compound & space group & system & method & electron affinity [eV] \\
\hline
(010) YS2 surface & C2/m & 8.5 Å film & LDA & 3.46 \\